| Crystal | System | Theory | Remark | B_VRH [GPa] | Isotropic aggregate shear modulus, (GV + GR)/2 [GPa] |
|---|---|---|---|---|---|
| monoclinic (P21/c) HfO2 with Sc on 3.12% of the cation sites and P on 3.12% of the cation sites | stress-free, one quasi-random Hf30ScPO64 cell | r²SCAN+rVV10 | not checked against measurements | 213 | 90 |
| Tb-substituted m-phase ZrO2 (P21/c) with a Tb cation fraction of 18.8% and a compensating O-vacancy fraction of 4.69% | stress-free, one quasi-random Zr26Tb6O61 cell | r²SCAN+rVV10 | not checked against measurements | 174 | 80 |
| monoclinic (P21/c) HfO2 with Ba on 6.25% of the cation sites and W on 6.25% of the cation sites | stress-free, one quasi-random Hf28Ba2W2O64 cell | r²SCAN+rVV10 | not checked against measurements | 177 | 71 |
| polar orthorhombic (Pca21) Hf0.25Zr0.75O2 with Ti on 6.25% of the cation sites | stress-free, one quasi-random Zr23Hf7Ti2O64 cell | PBEsol | not checked against measurements | 191 | 101 |
| Hf0.5Zr0.5O2:(Ba,W) in the polar Pca2₁ phase, on 3.12% and 3.12% of cation sites respectively | stress-free, one quasi-random Hf15Zr15BaWO64 cell | PBEsol | not checked against measurements | 190 | 97 |
| tetragonal (P42/nmc) HfO2 with La on 12.5% of the cation sites and compensating vacancies on 3.12% of the O sites, the dopants filling adjacent cation planes in turn normal to the polar phase's a axis | stress-free, Hf28La4O62 cell | r²SCAN+rVV10 | not checked against measurements; the tetragonal cell is distorted, and is tetragonal only on average | 159 | 49 |
| HfO2:N,H in the polar Pca21 orthorhombic phase, 3.12% N and 3.12% H anion-site substitution | stress-free, Hf32O60N2H2 cell | r²SCAN | not checked against measurements | 223 | 115 |
| ZrO2:(La,V) in the polar Pca2₁ phase, on 3.12% and 3.12% of cation sites respectively | stress-free, one quasi-random Zr30LaVO64 cell | r²SCAN+rVV10 | not checked against measurements | 187 | 95 |
| HfO2:(Mg,Mo) in the polar Pca2₁ phase, on 6.25% and 6.25% of cation sites respectively | stress-free, one quasi-random Hf28Mg2Mo2O64 cell | r²SCAN+rVV10 | not checked against measurements | 201 | 109 |
| polar Pca2₁ phase of Hf0.5Zr0.5O2 doped with C on 1.56% of anion sites and compensated by vacancies on 1.56% of O sites | stress-free, one quasi-random Hf16Zr16CO62 cell | r²SCAN | not checked against measurements | 215 | 104 |
| Hf0.5Zr0.5O2:(Ca,W) in the polar Pca2₁ phase, on 3.12% and 3.12% of cation sites respectively | stress-free, one quasi-random Hf15Zr15CaWO64 cell | r²SCAN | not checked against measurements | 193 | 105 |
| HfO2:(Sr,Nb) in the polar Pca2₁ phase, on 6.25% and 12.5% of cation sites respectively | stress-free, one quasi-random Hf26Nb4Sr2O64 cell | r²SCAN+rVV10 | not checked against measurements | 203 | 103 |
| polar orthorhombic (Pca21) ZrO2 with Ga on 9.38% of the cation sites and V on 9.38% of the cation sites | stress-free, one quasi-random Zr26Ga3V3O64 cell | r²SCAN+rVV10 | not checked against measurements; the polar phase is strongly distorted | 172 | 73 |
| Hf0.5Zr0.5O2:(Sc,P) in the polar Pca2₁ phase, on 6.25% and 6.25% of cation sites respectively | stress-free, one quasi-random Hf14Zr14Sc2P2O64 cell | r²SCAN+rVV10 | not checked against measurements; uncertain, as one strain is very soft | 199 | 93 |
| Ge-doped t-Hf0.75Zr0.25O2 (P42/nmc, 3.12% Ge on cation sites) | stress-free, one quasi-random Hf23Zr8GeO64 cell | r²SCAN+rVV10 | not checked against measurements | 198 | 58 |
| ZrO2:(Ca,Mo) in the polar Pca2₁ phase, on 6.25% and 6.25% of cation sites respectively | stress-free, one quasi-random Zr28Ca2Mo2O64 cell | HSE06 | not checked against measurements; uncertain, as one strain is very soft | 145 | 83 |
| m-phase Hf0.5Zr0.5O2 (P21/c) containing gallium at 6.25% and phosphorus at 6.25% of all cations | stress-free, one quasi-random Hf14Zr14Ga2P2O64 cell | r²SCAN+rVV10 | not checked against measurements | 194 | 71 |
| polar Pca2₁ Hf0.5Zr0.5O2 containing Tb on 6.25% of cation sites together with compensating O-site vacancies on 1.56% of O sites | stress-free, one quasi-random Hf15Zr15Tb2O63 cell | HSE06 | not checked against measurements | 206 | 103 |